[r2SCAN+U] orthorhombic YMoO3 (Pnma, orthorhombic): ΔEf = -2.96 eV/atom
[r²SCAN] monoclinic Pd5Si2 (C2/c, monoclinic), (11-2) surface plane: γ_surf = 1.40 J m-2
[r2SCAN+rVV10] CuCdAlTe3 (C2221): mass per unit volume = 5.51 g/cm3, E_compound − E_competing phases = 13 meV atom⁻¹, E_coh per atom = 3.20 eV/atom
[r²SCAN] DyCoSi2 (Cmcm), (110) surface, no spin: electron work function = 3.32 eV